Calculated properties

| crystal | system | method | remark | momentum transfer cross-section σ_mt at a collision energy of 100 eV [Å²] | momentum transfer cross-section σ_mt at a collision energy of 300 eV [Å²] | momentum transfer cross-section σ_mt at a collision energy of 1000 eV [Å²] | momentum transfer cross-section σ_mt at a collision energy of 3000 eV [Å²] |
|---|---|---|---|---|---|---|---|
| Si + Nb system (two neutral atoms in free space) | lowest-energy state found, classical scattering from the repulsive branch, as a function of c.m. collision energy | scalar-relativistic MP2 | not checked against measurements | 3.78 | 2.26 | 1.09 | 0.519 |